crystal, symmetry, system, theory, surface energy σ [J/m²]
ordered MoGe0.5Si1.5(110) slab, P4mm, 9.1 Å slab, MACE-MPA-0 (machine-learned potential), 1.85